Relaxed structures from a DFT study of these cases:
- a Si vacancy with added H near the interface of amorphous SiO2 on amorphous InGaZnO4
- a Si vacancy near the interface of amorphous SiO2 on amorphous InGaZnO4

They can include metastable forms and reference structures, such as a clean host or a free molecule. Learned potentials proposed many of the starting structures, and made any amorphous part.

A periodic cell (Ga20HIn20O150Si34Zn20, charge +2, net moment 3 μB), relaxed in r2SCAN:
245
Lattice="11 0 0 0 11 0 0 0 26.3236" pbc="T T T"
Si 9.328 10.113 0.081
O 4.754 10.31 0.078
O 7.635 9.995 0.167
O 6.735 1.918 0.436
O 9.776 0.577 0.459
Zn 0.466 5.817 0.539
O 1.564 7.506 0.513
Zn 8.851 2.176 0.589
O 4.653 3.781 0.585
Ga 6.29 0.177 0.727
O 2.173 2.543 0.728
O 2.101 10.444 0.834
In 5.411 5.832 0.899
O 9.56 6.058 0.969
O 6.634 7.515 1.137
O 10.019 9.069 1.15
In 8.628 7.605 1.855
Ga 0.928 8.772 1.863
Zn 3.035 3.906 1.961
In 1.924 1.048 2.191
O 9.078 3.282 2.153
O 1.093 4.78 2.172
O 6.066 10.822 2.504
O 4.322 5.457 2.677
Zn 4.641 9.413 2.684
Ga 10.719 3.663 2.832
O 2.745 8.491 2.826
O 10.987 7.547 3.087
O 6.005 2.889 3.172
O 0.732 10.269 3.177
O 0.481 2.069 3.328
O 3.166 2.559 3.442
Zn 7.865 2.578 3.428
O 3.529 10.965 3.356
O 8.159 8.579 3.637
Zn 3.697 7.028 3.736
Ga 5.575 4.565 3.778
Zn 0.842 5.968 3.823
Zn 7.473 10.349 3.809
O 7.035 5.685 3.903
In 5.053 1.251 4.026
Ga 2.275 9.852 4.131
O 8.559 0.929 4.186
O 5.148 8.28 4.295
O 10.373 4.612 4.456
In 10.643 0.645 4.612
Zn 6.866 7.463 4.837
In 9.96 8.251 4.764
O 2.416 6.199 4.946
Ga 2.538 2.219 5.156
O 6.277 10.949 5.291
O 1.694 0.585 5.445
O 4.798 4.621 5.446
In 8.418 4.981 5.36
O 7.321 3.206 5.573
O 2.603 9.076 5.724
O 10.055 10.012 5.774
O 4.213 1.839 5.943
O 8.617 6.991 5.856
Zn 5.128 9.393 5.967
O 0.198 7.181 6.131
O 1.838 3.607 6.18
Zn 10.886 3.745 6.228
In 7.927 1.248 6.303
O 10.132 1.931 6.265
Ga 3.159 4.973 6.262
Ga 1.951 7.531 6.448
Ga 5.664 3.559 6.753
O 6.236 8.024 6.988
O 9.494 4.815 7.29
In 2.084 10.548 7.28
O 3.132 6.462 7.408
Ga 9.963 6.714 7.461
O 6.187 1.905 7.583
O 4.272 10.183 7.554
Ga 4.588 1.005 7.72
O 6.592 4.929 7.716
Zn 9.902 9.976 7.696
O 3.975 3.978 7.806
O 7.9 10.714 7.899
Zn 5.387 6.532 8.06
Ga 7.458 8.852 8.088
Zn 10.514 1.78 8.239
O 1.635 8.697 8.237
O 9.203 8.228 8.281
O 0.331 0.045 8.415
O 2.827 1.307 8.4
O 8.643 2.236 8.381
Ga 2.524 3.132 8.546
Ga 7.99 4.007 8.603
O 0.342 6.242 8.738
O 0.682 3.312 8.81
Ga 7.126 1.171 9.246
In 2.256 7.007 9.37
O 4.432 7.546 9.471
O 5.214 0.629 9.648
Ga 10.764 4.749 9.596
In 4.779 9.562 9.721
O 6.844 8.909 9.836
O 6.883 3.051 9.918
O 8.921 4.987 9.908
Zn 0.865 9.609 9.9
O 3.326 3.132 10.337
Zn 5.183 3.818 10.377
O 6.095 5.664 10.728
O 2.86 10.097 10.696
In 3.092 1.12 10.83
O 3.157 5.784 10.769
O 10.26 10.26 10.752
O 7.763 0.505 10.915
O 1.292 8.063 11.105
In 8.369 9.417 11.176
O 0.455 4.958 11.301
Ga 7.879 5.771 11.267
Ga 4.677 6.705 11.266
O 9.755 2.48 11.361
Zn 2.293 4.27 11.549
Ga 10.525 0.839 11.713
O 1.232 1.542 11.841
In 7.753 2.465 11.836
O 8.777 7.303 11.786
O 4.706 8.501 11.995
O 5.627 2.687 12.183
In 0.188 6.85 12.391
Zn 10.479 3.827 12.57
O 7.741 4.526 12.654
In 2.613 8.932 12.668
O 3.579 1.217 12.95
O 4.505 5.671 13.111
O 7.444 9.26 13.278
Ga 5.591 9.475 13.326
O 9.832 10.979 13.284
O 5.953 0.309 13.351
Si 5.063 1.679 13.383
O 2.168 6.878 13.441
O 2.364 4.146 13.486
O 10.251 5.467 13.625
O 10.453 8.412 13.619
In 5.988 4.296 13.729
O 1.36 10.261 13.706
Zn 8.583 7.748 13.826
In 1.795 1.922 13.906
Si 3.044 5.582 13.934
Zn 7.878 0.099 14.049
O 8.174 2.014 14.015
O 10.793 2.653 14.083
Si 10.825 9.914 14.069
O 4.12 9.277 14.451
O 6.132 7.209 14.626
O 5.211 2.647 14.659
Si 9.412 2.565 14.948
Si 9.703 5.48 15.171
O 6.143 6.133 15.184
O 8.967 4.043 15.437
O 8.668 6.686 15.358
O 3.401 5.619 15.514
O 10.375 10.086 15.628
O 2.229 1.722 15.831
O 0.014 5.553 16.108
Si 4.242 9.64 16.061
O 5.439 10.736 16.098
O 9.732 1.602 16.205
O 7.92 10.82 16.34
Si 9.539 0.053 16.614
O 2.916 10.29 16.693
O 4.816 8.361 16.845
H 7.487 6.827 16.97
Si 2.546 0.849 17.119
O 4.488 3.808 17.057
Si 3.517 5.092 17.057
Si 6.533 0.242 17.17
O 6.352 1.833 17.365
O 6.716 6.498 17.456
O 2.027 4.775 17.604
Si 0.542 5.438 17.616
Si 4.99 2.551 17.936
Si 5.391 7.296 17.934
O 3.826 1.429 17.95
O 4.214 6.189 18.028
O 1.294 0.84 18.141
O 9.915 10.762 18.136
O 0.625 6.947 18.207
O 10.52 4.554 18.505
O 6.468 10.498 18.598
Si 10.951 0.684 19.009
O 10.13 2.054 19.24
O 5.798 8.066 19.305
O 5.364 3.066 19.424
O 2.618 8.136 19.515
Si 1.195 7.367 19.65
Si 10.324 3.561 19.764
Si 5.884 9.612 19.833
O 4.352 9.971 20.225
O 0.285 0.002 20.416
O 3.12 3.946 20.423
O 0.19 8.368 20.431
O 1.421 6.026 20.51
O 0.641 3.535 20.683
Si 4.702 3.832 20.672
O 9.082 4.056 20.699
O 5.241 5.356 20.831
Si 3.346 8.837 20.79
Si 1.79 4.568 21.072
O 6.73 9.827 21.183
Si 0.622 9.69 21.283
O 4.077 7.68 21.675
O 2.198 9.575 21.652
O 4.97 3.02 22.04
Si 5.019 6.416 22.034
Si 8.821 3.95 22.291
O 6.495 6.948 22.38
O 7.543 3.022 22.58
O 1.932 4.729 22.669
O 10.842 9.781 22.673
Si 6.762 10.372 22.733
O 8.904 8.034 22.846
O 6.067 0.827 22.869
Si 6.104 2.423 23.015
O 10.17 3.417 23.003
O 8.546 5.402 23.032
O 8.346 10.607 23.041
Si 7.852 6.879 23.209
O 4.374 5.598 23.308
Si 9.444 9.479 23.377
O 6.107 9.354 23.786
Si 2.928 5.081 23.875
O 5.76 2.868 24.542
Si 10.583 3.441 24.57
O 2.359 6.363 24.711
O 0.752 2.36 24.828
O 2.98 3.723 24.783
O 7.561 6.927 24.82
O 9.708 9.474 24.968
O 2.831 9.111 25.078
O 3.002 0.941 25.151
O 10.912 4.938 25.158
O 9.146 3.179 25.323
Si 2.262 2.396 25.428
In 8.711 5.278 25.607
In 6.186 8.476 25.602
Si 2.757 7.592 25.69
Si 3.154 10.49 25.907
Si 5.954 3.226 26.103
O 4.313 7.301 26.162
O 6.888 4.564 26.317

A periodic cell (Ga20HIn20O150Si34Zn20, net moment 1 μB), relaxed in r2SCAN:
245
Lattice="11 0 0 0 11 0 0 0 26.3236" pbc="T T T"
O 4.782 10.326 0.027
Si 9.328 10.104 0.072
O 7.636 9.994 0.166
O 9.78 0.578 0.388
O 6.741 1.917 0.441
O 1.567 7.517 0.518
Zn 8.86 2.167 0.619
O 4.654 3.777 0.576
Zn 0.473 5.819 0.56
Ga 6.295 0.177 0.739
O 2.179 2.558 0.725
O 2.14 10.478 0.831
In 5.416 5.825 0.918
O 9.57 6.067 0.973
O 6.672 7.485 1.123
O 10.02 9.073 1.148
In 8.656 7.602 1.897
Ga 0.925 8.762 1.905
Zn 3.011 3.923 1.989
In 1.926 1.062 2.201
O 9.042 3.302 2.154
O 1.078 4.791 2.185
O 6.057 10.808 2.501
O 4.308 5.458 2.675
Zn 4.63 9.419 2.736
Ga 10.687 3.678 2.838
O 2.718 8.505 2.841
O 10.944 7.545 3.094
O 5.98 2.892 3.157
O 0.727 10.281 3.165
O 0.435 2.064 3.274
O 3.142 2.557 3.436
O 3.531 10.975 3.364
Zn 7.849 2.591 3.463
O 8.146 8.584 3.651
Ga 5.562 4.562 3.792
Zn 3.674 7.034 3.752
Zn 7.458 10.354 3.838
O 7.016 5.691 3.908
Zn 0.801 5.973 3.883
In 5.056 1.256 4.052
O 8.544 0.927 4.186
Ga 2.256 9.893 4.157
O 5.132 8.271 4.299
O 10.332 4.63 4.445
In 10.626 0.676 4.623
In 9.942 8.265 4.796
O 2.4 6.22 4.944
Zn 6.848 7.467 4.87
Ga 2.542 2.237 5.17
O 6.246 10.94 5.301
O 1.701 0.595 5.424
O 4.77 4.628 5.444
In 8.382 4.986 5.397
O 7.293 3.203 5.545
O 2.611 9.093 5.728
O 10.105 10.021 5.788
O 4.215 1.866 5.949
O 8.598 6.999 5.859
Zn 5.095 9.397 5.99
O 1.804 3.647 6.101
O 0.194 7.16 6.119
O 10.123 1.958 6.243
Zn 10.867 3.758 6.233
In 7.943 1.278 6.335
Ga 3.125 4.994 6.266
Ga 1.93 7.577 6.501
Ga 5.612 3.553 6.766
O 6.226 8.023 6.979
O 9.487 4.829 7.285
In 2.07 10.574 7.3
O 3.12 6.475 7.409
Ga 9.967 6.715 7.476
O 6.175 1.917 7.593
O 4.252 10.189 7.576
O 6.585 4.933 7.682
Zn 9.919 9.998 7.73
Ga 4.59 1 7.765
O 3.931 3.989 7.789
O 7.912 10.716 7.882
Zn 5.381 6.532 8.092
Ga 7.455 8.865 8.068
Zn 10.514 1.81 8.241
O 1.62 8.688 8.206
O 9.199 8.238 8.258
O 0.339 0.078 8.413
O 2.832 1.328 8.4
O 8.62 2.248 8.381
Ga 2.541 3.141 8.623
Ga 7.954 4.01 8.628
O 0.329 6.25 8.749
O 0.694 3.343 8.812
Ga 7.125 1.208 9.293
In 2.245 7.024 9.386
O 4.421 7.563 9.474
Ga 10.751 4.757 9.619
O 5.216 0.633 9.662
O 6.858 8.92 9.818
In 4.796 9.564 9.773
O 6.853 3.084 9.931
O 8.906 5 9.904
Zn 0.929 9.654 9.95
O 3.343 3.121 10.383
Zn 5.193 3.841 10.54
O 3.177 5.743 10.705
O 6.107 5.705 10.708
O 2.874 10.116 10.714
O 10.295 10.27 10.773
O 7.789 0.556 10.93
In 3.135 1.124 10.914
O 1.338 8.056 11.13
In 8.396 9.467 11.131
O 0.454 4.989 11.309
Ga 7.879 5.803 11.289
Ga 4.662 6.689 11.286
O 9.778 2.528 11.376
Zn 2.284 4.287 11.56
Ga 10.524 0.868 11.692
O 8.844 7.312 11.745
In 7.769 2.523 11.842
O 1.246 1.544 11.862
O 4.699 8.492 11.993
O 5.667 2.666 12.226
In 0.14 6.889 12.373
Zn 10.513 3.849 12.611
O 7.725 4.556 12.661
In 2.635 8.904 12.707
O 3.598 1.286 13.016
O 4.42 5.546 13.03
O 7.553 9.357 13.165
O 9.897 0.05 13.304
O 5.91 0.252 13.44
Si 5.114 1.686 13.441
Ga 5.677 9.292 13.414
O 2.265 4.128 13.498
O 2.149 6.855 13.465
O 10.233 5.498 13.64
O 10.434 8.439 13.632
O 1.388 10.243 13.734
Zn 8.537 7.746 13.802
Zn 7.884 0.152 13.9
In 1.786 1.929 13.928
In 6.052 4.418 13.91
Si 3.011 5.539 13.918
O 6.374 7.297 13.875
O 8.187 2.04 14.024
O 10.804 2.687 14.148
Si 10.838 9.934 14.07
O 4.115 9.245 14.468
O 5.286 2.678 14.703
O 5.972 6.456 14.808
Si 9.408 2.58 14.973
Si 9.678 5.5 15.176
O 8.658 6.71 15.382
O 8.938 4.061 15.452
O 3.41 5.543 15.494
O 10.394 10.114 15.636
O 2.215 1.718 15.865
O 0.001 5.531 16.113
Si 4.228 9.623 16.063
O 5.41 10.732 16.136
O 9.696 1.617 16.244
O 7.915 10.794 16.363
Si 9.523 0.052 16.611
H 7.416 6.712 16.665
O 2.896 10.269 16.7
O 4.806 8.363 16.863
Si 3.529 5.07 17.046
Si 2.541 0.824 17.131
O 4.475 3.768 17.088
Si 6.537 0.212 17.176
O 6.744 6.474 17.334
O 6.356 1.803 17.399
O 2.034 4.783 17.613
Si 0.537 5.415 17.608
Si 5.445 7.25 17.854
O 3.82 1.392 17.977
Si 4.986 2.51 17.95
O 4.241 6.166 18.003
O 9.912 10.748 18.136
O 1.302 0.816 18.175
O 0.586 6.924 18.213
O 10.539 4.516 18.513
O 6.489 10.465 18.608
Si 10.945 0.654 19.013
O 10.13 2.025 19.268
O 5.846 7.997 19.261
O 5.357 3.021 19.446
O 2.597 8.098 19.497
Si 1.173 7.339 19.644
Si 10.333 3.534 19.773
Si 5.905 9.535 19.8
O 4.369 9.902 20.186
O 3.122 3.939 20.448
O 0.181 8.342 20.442
O 0.268 10.972 20.429
O 1.401 6.003 20.512
O 0.645 3.511 20.705
Si 4.704 3.799 20.684
O 9.088 4.032 20.704
O 5.267 5.313 20.841
Si 3.348 8.793 20.757
Si 1.786 4.557 21.085
O 6.725 9.763 21.173
Si 0.628 9.662 21.285
O 4.071 7.635 21.647
O 2.212 9.549 21.626
Si 5.028 6.389 22.025
O 4.963 2.986 22.055
Si 8.819 3.929 22.295
O 6.496 6.937 22.374
O 7.542 2.998 22.579
O 1.926 4.743 22.679
O 10.868 9.742 22.69
Si 6.777 10.333 22.71
O 6.085 0.793 22.847
O 8.916 8.006 22.825
Si 6.108 2.388 23.018
O 10.166 3.406 23.016
O 8.538 5.385 23.015
O 8.366 10.577 22.997
Si 7.854 6.861 23.202
O 4.38 5.587 23.305
Si 9.453 9.449 23.368
O 6.141 9.325 23.782
Si 2.93 5.092 23.882
O 5.764 2.826 24.545
Si 10.585 3.448 24.584
O 2.375 6.383 24.711
O 0.762 2.37 24.824
O 2.986 3.734 24.781
O 7.572 6.916 24.809
O 9.685 9.437 24.96
O 3.013 0.958 25.133
O 2.839 9.123 25.082
O 10.921 4.947 25.16
O 9.154 3.185 25.343
Si 2.27 2.407 25.433
In 8.713 5.278 25.633
In 6.206 8.473 25.617
Si 2.765 7.607 25.705
Si 3.175 10.51 25.9
Si 5.954 3.217 26.104
O 4.32 7.309 26.178
O 6.878 4.564 26.289

A periodic cell (Ga20HIn20O150Si34Zn20, charge +1, net moment 2 μB), relaxed in r2SCAN:
245
Lattice="11 0 0 0 11 0 0 0 26.3236" pbc="T T T"
O 4.781 10.297 0.038
Si 9.338 10.096 0.066
O 7.646 9.982 0.154
O 9.791 0.558 0.437
O 6.753 1.904 0.42
Zn 0.48 5.8 0.549
O 1.577 7.49 0.495
Zn 8.864 2.151 0.61
O 4.664 3.746 0.562
Ga 6.303 0.165 0.724
O 2.181 2.53 0.723
O 2.128 10.44 0.82
In 5.419 5.803 0.89
O 9.577 6.04 0.972
O 6.653 7.478 1.127
O 10.03 9.038 1.117
In 8.644 7.583 1.872
Ga 0.93 8.749 1.867
Zn 3.031 3.897 1.97
O 9.064 3.295 2.144
In 1.922 1.035 2.191
O 1.098 4.771 2.174
O 6.066 10.816 2.492
O 4.314 5.441 2.658
Zn 4.645 9.407 2.699
Ga 10.708 3.663 2.829
O 2.719 8.479 2.824
O 10.967 7.529 3.075
O 5.998 2.894 3.158
O 0.728 10.262 3.162
O 0.462 2.059 3.3
O 3.529 10.955 3.347
O 3.156 2.546 3.438
Zn 7.86 2.586 3.434
O 8.157 8.579 3.636
Zn 3.692 7.018 3.723
Ga 5.576 4.568 3.776
Zn 0.834 5.961 3.838
Zn 7.469 10.349 3.811
O 7.031 5.696 3.899
In 5.048 1.255 4.022
Ga 2.268 9.852 4.13
O 8.556 0.93 4.179
O 5.135 8.272 4.277
O 10.37 4.611 4.452
In 10.638 0.651 4.608
In 9.959 8.254 4.764
O 2.414 6.205 4.946
Zn 6.857 7.471 4.851
Ga 2.537 2.222 5.161
O 6.262 10.948 5.28
O 1.691 0.584 5.431
O 4.787 4.622 5.436
In 8.414 4.991 5.362
O 7.315 3.212 5.563
O 2.629 9.084 5.724
O 10.077 10.013 5.769
O 4.208 1.843 5.941
O 8.625 6.999 5.863
Zn 5.097 9.403 5.957
O 0.207 7.187 6.128
O 1.829 3.615 6.17
Zn 10.878 3.75 6.232
In 7.919 1.252 6.295
O 10.13 1.933 6.269
Ga 3.152 4.978 6.264
Ga 1.958 7.545 6.452
Ga 5.658 3.573 6.753
O 6.23 8.025 6.938
O 9.495 4.826 7.294
In 2.092 10.564 7.281
O 3.143 6.474 7.41
Ga 9.967 6.729 7.462
O 6.181 1.916 7.579
O 4.278 10.195 7.568
Ga 4.58 1.017 7.729
O 6.587 4.953 7.698
Zn 9.898 9.992 7.687
O 3.967 3.987 7.804
O 7.904 10.725 7.88
Zn 5.356 6.561 8.033
Ga 7.447 8.862 8.04
Zn 10.504 1.794 8.249
O 1.637 8.713 8.237
O 9.198 8.244 8.281
O 0.329 0.057 8.416
O 2.823 1.322 8.402
O 8.634 2.259 8.385
Ga 2.52 3.14 8.559
Ga 7.985 4.035 8.588
O 0.346 6.258 8.742
O 0.676 3.324 8.827
Ga 7.114 1.213 9.236
In 2.262 7.026 9.38
O 4.431 7.571 9.473
Ga 10.755 4.768 9.598
O 5.21 0.662 9.664
O 6.839 8.911 9.787
In 4.787 9.589 9.759
O 6.862 3.094 9.911
O 8.912 4.99 9.911
Zn 0.88 9.649 9.897
O 3.324 3.162 10.35
Zn 5.169 3.854 10.388
O 2.86 10.136 10.715
O 6.084 5.675 10.767
O 3.164 5.829 10.814
O 10.284 10.31 10.764
O 7.765 0.549 10.891
In 3.127 1.153 10.888
O 1.284 8.103 11.096
In 8.384 9.436 11.077
O 0.429 5.009 11.314
Ga 7.874 5.784 11.265
Ga 4.69 6.758 11.277
O 9.754 2.505 11.367
Zn 2.265 4.308 11.529
Ga 10.558 0.882 11.736
In 7.748 2.525 11.81
O 8.824 7.286 11.76
O 1.25 1.615 11.877
O 4.72 8.517 12.019
O 5.652 2.661 12.225
In 0.134 6.917 12.367
Zn 10.454 3.866 12.563
O 7.743 4.567 12.689
In 2.633 8.963 12.671
O 3.575 1.276 13.016
O 7.527 9.393 13.048
O 4.52 5.747 13.204
O 9.875 0.055 13.313
Si 5.088 1.668 13.445
O 2.131 6.91 13.448
O 5.892 0.252 13.504
O 2.359 4.198 13.466
Ga 5.657 9.289 13.485
O 10.232 5.52 13.661
O 10.365 8.421 13.652
O 1.333 10.229 13.706
In 5.978 4.358 13.767
Zn 8.47 7.774 13.756
Zn 7.874 0.15 13.856
In 1.809 2.06 13.923
Si 3.022 5.631 13.94
O 8.158 2.052 14.005
O 10.771 2.731 14.112
Si 10.8 9.92 14.074
O 6.497 7.722 14.428
O 4.009 9.32 14.446
O 5.231 2.683 14.694
Si 9.389 2.561 14.95
Si 9.806 5.391 15.203
O 5.94 6.816 15.342
O 8.949 4.046 15.487
O 3.299 5.606 15.537
O 8.829 6.694 15.46
O 10.35 10.081 15.639
O 2.131 2.067 15.893
Si 4.005 9.751 16.022
O 0.11 5.431 16.127
O 9.688 1.594 16.208
H 8.15 6.757 16.16
O 5.359 10.624 16.203
O 7.88 10.792 16.349
O 2.706 10.561 16.494
Si 9.49 0.039 16.603
O 6.5 7.159 16.685
O 4.511 3.789 17.021
Si 3.527 5.055 17.039
O 4.184 8.475 16.984
Si 2.429 1.064 17.09
Si 6.505 0.2 17.167
O 6.305 1.793 17.335
O 2.086 4.758 17.718
Si 0.578 5.349 17.66
Si 5.185 7.463 17.716
Si 4.971 2.533 17.916
O 3.75 1.478 17.957
O 4.342 6.127 17.95
O 1.197 1.01 18.135
O 9.891 10.752 18.128
O 0.562 6.87 18.225
O 10.542 4.446 18.507
O 6.507 10.538 18.639
Si 10.894 0.687 19.012
O 5.908 8.04 19.049
O 10.011 2.001 19.344
O 5.36 3.05 19.401
O 2.601 7.985 19.519
Si 1.144 7.29 19.665
Si 10.317 3.507 19.807
Si 5.918 9.535 19.759
O 4.362 9.824 20.113
O 3.135 3.972 20.432
O 0.175 8.338 20.419
O 0.322 10.961 20.374
O 1.31 5.951 20.54
O 0.665 3.437 20.684
Si 4.716 3.802 20.666
O 9.109 4.089 20.731
Si 3.354 8.736 20.748
O 5.306 5.304 20.836
Si 1.776 4.513 21.088
O 6.706 9.686 21.151
Si 0.641 9.658 21.256
O 4.119 7.612 21.638
O 2.224 9.515 21.598
O 4.97 2.961 22.017
Si 5.057 6.357 22.038
Si 8.826 3.929 22.318
O 6.521 6.906 22.398
O 7.543 2.994 22.564
O 1.927 4.686 22.679
O 10.875 9.755 22.653
Si 6.777 10.303 22.68
O 6.094 0.769 22.777
O 8.943 7.991 22.828
O 8.368 10.556 22.938
Si 6.112 2.361 22.987
O 10.176 3.382 23.012
O 8.555 5.369 23.071
Si 7.879 6.858 23.231
O 4.383 5.545 23.293
Si 9.467 9.451 23.345
O 6.147 9.317 23.771
Si 2.931 5.057 23.876
O 5.757 2.775 24.517
Si 10.597 3.417 24.583
O 2.375 6.363 24.677
O 0.77 2.334 24.817
O 2.991 3.708 24.785
O 7.602 6.933 24.833
O 9.704 9.482 24.934
O 3.022 0.93 25.135
O 2.845 9.1 25.064
O 10.938 4.913 25.159
O 9.163 3.155 25.333
Si 2.275 2.377 25.43
In 8.727 5.252 25.627
In 6.203 8.464 25.612
Si 2.77 7.58 25.678
Si 3.174 10.479 25.896
Si 5.956 3.192 26.071
O 4.325 7.279 26.142
O 6.871 4.549 26.23

A periodic cell (Ga20HIn20O150Si34Zn20, charge +1, net moment 2 μB), relaxed in r2SCAN:
245
Lattice="11 0 0 0 11 0 0 0 26.3236" pbc="T T T"
O 4.813 10.3 0.009
Si 9.363 10.097 0.059
O 7.671 9.984 0.152
O 9.821 0.558 0.427
O 6.77 1.901 0.423
Zn 0.5 5.799 0.544
O 1.595 7.492 0.501
Zn 8.881 2.144 0.595
O 4.683 3.749 0.557
Ga 6.321 0.161 0.725
O 2.199 2.532 0.718
O 2.167 10.449 0.822
In 5.439 5.805 0.9
O 9.598 6.037 0.971
O 6.677 7.478 1.121
O 10.051 9.036 1.109
In 8.666 7.584 1.867
Ga 0.936 8.741 1.876
Zn 3.037 3.895 1.968
O 9.065 3.285 2.132
In 1.931 1.035 2.189
O 1.1 4.764 2.171
O 6.064 10.804 2.49
O 4.311 5.437 2.656
Zn 4.645 9.401 2.721
Ga 10.707 3.655 2.819
O 2.722 8.476 2.836
O 10.963 7.529 3.082
O 5.991 2.881 3.155
O 0.732 10.263 3.154
O 0.461 2.053 3.297
O 3.154 2.54 3.438
Zn 7.855 2.576 3.416
O 3.532 10.949 3.365
O 8.156 8.573 3.628
Zn 3.688 7.008 3.729
Ga 5.562 4.552 3.778
Zn 0.822 5.951 3.832
Zn 7.47 10.342 3.808
O 7.017 5.68 3.888
In 5.047 1.248 4.035
Ga 2.262 9.853 4.139
O 8.553 0.928 4.175
O 5.131 8.261 4.302
O 10.358 4.601 4.439
In 10.631 0.643 4.603
Zn 6.855 7.459 4.842
In 9.944 8.243 4.773
O 2.401 6.197 4.944
Ga 2.527 2.217 5.16
In 8.399 4.974 5.348
O 6.265 10.936 5.283
O 1.679 0.579 5.434
O 4.769 4.609 5.437
O 7.296 3.197 5.564
O 2.59 9.077 5.733
O 10.061 10.009 5.769
O 4.197 1.838 5.948
O 8.598 6.985 5.852
Zn 5.117 9.393 5.984
O 0.185 7.168 6.133
O 1.81 3.61 6.16
Zn 10.864 3.742 6.221
In 7.901 1.237 6.295
O 10.12 1.92 6.275
Ga 3.136 4.967 6.27
Ga 1.939 7.525 6.433
Ga 5.634 3.549 6.752
O 6.219 8.02 6.991
O 9.478 4.806 7.264
In 2.067 10.555 7.289
O 3.125 6.473 7.407
Ga 9.947 6.701 7.467
O 6.165 1.893 7.579
O 4.253 10.184 7.571
Ga 4.558 1.008 7.745
O 6.56 4.929 7.702
Zn 9.871 9.977 7.686
O 3.94 3.978 7.806
O 7.878 10.708 7.904
Zn 5.343 6.539 8.048
Ga 7.438 8.84 8.104
Zn 10.494 1.789 8.254
O 9.191 8.223 8.28
O 1.605 8.715 8.254
O 0.299 0.045 8.428
O 2.798 1.315 8.409
O 8.622 2.236 8.375
Ga 2.503 3.135 8.58
Ga 7.96 4.005 8.577
O 0.334 6.231 8.739
O 0.658 3.314 8.852
Ga 7.098 1.161 9.24
In 2.238 7.025 9.369
O 4.415 7.545 9.495
Ga 10.736 4.758 9.62
O 5.187 0.646 9.667
O 8.889 5.022 9.847
In 4.765 9.57 9.753
O 6.858 3.05 9.899
O 6.83 8.901 9.851
Zn 0.818 9.636 9.897
O 3.289 3.165 10.37
Zn 5.165 3.818 10.422
O 2.842 10.137 10.728
O 6.061 5.649 10.795
O 3.088 5.837 10.825
O 10.249 10.296 10.804
O 7.714 0.489 10.921
In 3.087 1.154 10.914
O 1.243 8.098 11.091
Ga 7.864 5.778 11.22
In 8.346 9.418 11.205
Ga 4.647 6.721 11.306
O 9.712 2.487 11.358
O 0.331 5.002 11.366
Zn 2.184 4.308 11.531
Ga 10.525 0.887 11.753
In 7.707 2.442 11.819
O 8.763 7.298 11.775
O 1.223 1.6 11.905
O 4.702 8.541 12.008
O 5.63 2.777 12.196
In 0.123 6.923 12.394
Zn 10.168 3.96 12.583
O 7.877 4.494 12.587
In 2.593 8.956 12.641
O 3.562 1.374 13.044
O 4.486 5.767 13.142
O 9.803 0.043 13.325
O 7.41 9.28 13.329
O 5.915 0.394 13.411
Si 5.072 1.813 13.424
Ga 5.573 9.521 13.356
O 2.324 4.242 13.472
O 2.112 6.941 13.474
O 10.295 8.432 13.646
O 10.143 5.632 13.734
O 1.294 10.203 13.674
In 6.098 4.501 13.785
Zn 8.467 7.626 13.838
In 1.755 2.165 13.92
Si 3.026 5.657 13.926
Zn 7.856 0.141 14.032
O 8.134 2.074 14.072
O 10.712 2.811 14.092
Si 10.766 9.919 14.067
O 6.863 6.433 14.448
O 4.051 9.37 14.422
O 5.281 2.815 14.663
Si 9.369 2.624 14.986
O 6.001 7.216 15.21
Si 9.865 5.443 15.306
O 8.946 4.117 15.54
O 3.369 5.628 15.515
O 10.388 10.118 15.645
O 9.099 6.83 15.761
O 2.116 2.095 15.887
Si 4.054 9.793 16.006
O 0.25 5.31 16.103
O 9.723 1.643 16.228
O 5.415 10.666 16.157
H 8.313 6.817 16.336
O 7.921 10.834 16.323
O 2.752 10.597 16.467
Si 9.537 0.082 16.606
O 6.571 7.285 16.619
O 4.59 3.817 17.01
Si 3.613 5.085 17.017
O 4.243 8.516 16.962
Si 2.45 1.093 17.072
Si 6.543 0.23 17.155
O 6.349 1.819 17.327
O 2.197 4.774 17.739
Si 0.675 5.319 17.652
Si 5.267 7.506 17.674
O 3.781 1.511 17.922
Si 5.012 2.556 17.908
O 4.443 6.16 17.907
O 1.235 1.006 18.136
O 9.914 10.774 18.13
O 0.616 6.852 18.187
O 10.628 4.431 18.504
O 6.539 10.555 18.616
Si 10.93 0.693 19.018
O 5.975 8.059 19.025
O 10.052 2.006 19.356
O 5.388 3.046 19.403
O 2.642 7.979 19.488
Si 1.184 7.284 19.631
Si 5.96 9.548 19.744
Si 10.366 3.512 19.812
O 4.4 9.82 20.086
O 3.17 3.973 20.445
O 0.212 8.336 20.38
O 0.352 10.957 20.374
O 1.346 5.951 20.517
O 0.705 3.436 20.701
Si 4.75 3.797 20.671
O 9.152 4.105 20.721
Si 3.392 8.729 20.719
O 5.347 5.296 20.837
Si 1.81 4.523 21.092
O 6.742 9.708 21.136
Si 0.676 9.643 21.239
O 4.155 7.609 21.612
O 2.261 9.504 21.571
O 5.003 2.953 22.019
Si 5.089 6.357 22.031
Si 8.858 3.935 22.307
O 6.55 6.911 22.39
O 7.577 2.995 22.543
O 10.917 9.725 22.641
O 1.95 4.715 22.679
Si 6.822 10.307 22.674
O 6.137 0.77 22.791
O 8.973 7.986 22.824
O 8.415 10.555 22.918
Si 6.151 2.364 22.988
O 10.204 3.387 23.005
O 8.576 5.369 23.065
Si 7.905 6.859 23.228
O 4.409 5.554 23.289
Si 9.504 9.445 23.336
O 6.199 9.31 23.759
Si 2.959 5.066 23.878
O 5.8 2.791 24.515
Si 10.619 3.42 24.577
O 2.403 6.363 24.69
O 0.793 2.338 24.811
O 3.016 3.708 24.775
O 7.624 6.931 24.83
O 9.732 9.485 24.925
O 3.044 0.935 25.126
O 2.863 9.102 25.064
O 10.957 4.915 25.155
O 9.183 3.155 25.323
Si 2.298 2.38 25.424
In 8.746 5.25 25.627
In 6.225 8.466 25.608
Si 2.791 7.586 25.687
Si 3.201 10.485 25.889
Si 5.98 3.195 26.075
O 6.897 4.549 26.248
O 4.346 7.287 26.153
